formula; space group; system; functional; remark; result
Ir₂TlPb₂; P3̄m1; -1.2% uniaxial strain along [0001]; PET-OMat-S (machine-learned potential); -; "energy relative to the unstrained cell 0.329 meV/atom; uniaxial stress, positive in tension -0.361 GPa"
WMoS₃Se; P3m1; +0.8% biaxial strain in the (0001) plane; GFN1-xTB (tight binding); -; "energy relative to the unstrained cell 1.399 meV/atom; mean in-plane stress, positive in tension 1.555 GPa"
Ga₃AsSb₂; Imm2; -0.5% uniaxial strain along [010]; BLYP; -; "energy relative to the unstrained cell 0.178 meV/atom; uniaxial stress, positive in tension -0.372 GPa"
ScCu2GaO4; P-3m1; -1.5% biaxial strain in the (0001) plane; MACE-MPA-0 (machine-learned potential); -; "energy relative to the unstrained cell 3.731 meV/atom; mean in-plane stress, positive in tension -3.233 GPa"
InGaPAs; P3m1; -2.4% biaxial strain in the (0001) plane; DFT (PBEsol); -; "energy relative to the unstrained cell 12.82 meV/atom; mean in-plane stress, positive in tension -3.625 GPa"
YInN₂; P4/nmm; +1.5% biaxial strain in the (001) plane; DFT (PBE); -; "energy relative to the unstrained cell 4.542 meV/atom; mean in-plane stress, positive in tension 3.370 GPa"
HfZrO₄ (hafnium zirconate); P2₁/m; -0.5% uniaxial strain along [100]; DFT (PBEsol); -; "energy relative to the unstrained cell 0.343 meV/atom; uniaxial stress, positive in tension -1.590 GPa"
CaF₂ (calcium difluoride); Pmc2₁; +3.38% shear strain between [100] and [010]; revPBE; -; "energy relative to the unstrained cell 0.093 meV/atom; shear stress 0.067 GPa"
rock-salt zinc monoxide; -; -1% uniaxial strain along [110]; SevenNet-l3i5+D3(BJ) (machine-learned potential); -; "energy relative to the unstrained cell 0.584 meV/atom; uniaxial stress, positive in tension -1.894 GPa"
Ni₄Si₃Ge; Pm; +2% uniaxial strain along [100]; GFN1-xTB (tight binding); doubtful: it relaxed to a cell whose proportions differ from the given one's by over 8%; "energy relative to the unstrained cell 1.326 meV/atom; uniaxial stress, positive in tension 1.451 GPa"
HfMo₃N₄; P3̄m1; -4.5% biaxial strain in the (0001) plane; PET-OMAD-S (machine-learned potential); -; "energy relative to the unstrained cell 80.73 meV/atom; mean in-plane stress, positive in tension -30.77 GPa"
Co₅Ni; P2/m; -0.75% biaxial strain in the (001) plane; EAM (force field); -; "energy relative to the unstrained cell 1.438 meV/atom; mean in-plane stress, positive in tension -2.644 GPa"
Mo₂Cr₂CN₃; P3m1; +1.5% biaxial strain in the (10-10) plane; PET-OMat-S (machine-learned potential); -; "energy relative to the unstrained cell 9.258 meV/atom; mean in-plane stress, positive in tension 10.16 GPa"
In₅GaSb₆; C2/m; +2.4% shear strain between [010] and [001]; r2SCAN meta-GGA; -; "energy relative to the unstrained cell 0.683 meV/atom; shear stress 0.307 GPa"
zinc-blende gallium(III) antimonide; F4̄3m; -0.75% uniaxial strain along [110]; PET-MAD-S 1.6 (machine-learned potential); -; "energy relative to the unstrained cell 0.445 meV/atom; uniaxial stress, positive in tension -0.616 GPa"
LiAlS₂ (lithium aluminum disulfide); P3m1; -1.5% biaxial strain in the (0001) plane; PET-OMat-S (machine-learned potential); -; "energy relative to the unstrained cell 3.384 meV/atom; mean in-plane stress, positive in tension -1.815 GPa"
MgAg2GeTe4; I-4; -2.4% biaxial strain in the (001) plane, other dimensions held; DFT (PBEsol); -; "energy relative to the unstrained cell 11.67 meV/atom; mean in-plane stress, positive in tension -2.590 GPa"
δ-titanium(III) nitride; -; +2% uniaxial strain along [001], other dimensions held; DFT (PBE); doubtful: it includes the strain energy of another functional's geometry; energy relative to the unstrained cell -2.414 meV/atom
La2PbSnO6; R-3; -1.2% uniaxial strain along [11-20]; DFT (PBE); -; "energy relative to the unstrained cell 0.983 meV/atom; uniaxial stress, positive in tension -1.464 GPa"
rutile TiO2; P42/mnm; -1.5% biaxial strain in the (100) plane; rigid-ion Morse (force field); -; "energy relative to the unstrained cell 6.266 meV/atom; mean in-plane stress, positive in tension -6.497 GPa"
Ba₃SrTa₂O₉; P3̄m1; +1.6% biaxial strain in the (11-20) plane, other dimensions held; PET-MAD-S 1.6 (machine-learned potential); -; "energy relative to the unstrained cell 5.174 meV/atom; mean in-plane stress, positive in tension 3.181 GPa"
Ru5Ir; R32; -3% uniaxial strain along [11-20], other dimensions held; MACE-MPA-0 (machine-learned potential); -; "energy relative to the unstrained cell 30.38 meV/atom; uniaxial stress, positive in tension -23.76 GPa"
rosiaite-type strontium metaantimonate; -; +3% biaxial strain in the (0001) plane, other dimensions held; PBE+D3(BJ); -; "energy relative to the unstrained cell 23.98 meV/atom; mean in-plane stress, positive in tension 8.022 GPa"
HfTi₃O₈; C2/m; +1.5% biaxial strain in the (100) plane; DFT (PBEsol); -; "energy relative to the unstrained cell 4.760 meV/atom; mean in-plane stress, positive in tension 4.886 GPa"